First-principles data

Crystal; Case; Theory; Remark; Built-in potential difference at zero D field (electron SBH, top minus bottom) [V]
short-circuited Mo(110)/wurtzite Al0.67Sc0.33N(0001)/Mo(110) capacitor; 8 cation planes thick, ordered alloy with zigzag chains of the rarer cation, bcc Mo strained to fit the film, abrupt single-domain model, with Ru in place of the metal of the electrode's first plane at its top interface; PBEsol on r²SCAN+rVV10 geometries; "not checked against measurements; an electrode reconstructed; such voltages were far off in lab checks, mostly with the wrong sign"; 0.23
a shorted capacitor of polar (Pca21) Hf0.5Zr0.5O2 (001) between W(110) electrodes; 8 cation planes thick, ordered alloy, bcc W strained to fit the film, abrupt single-domain model, polarization counted from cubic fluorite, with Mo in place of the metal of the electrode's first plane at its top interface; r²SCAN+rVV10; "not checked against measurements; such voltages were far off in lab checks, mostly with the wrong sign"; -0.15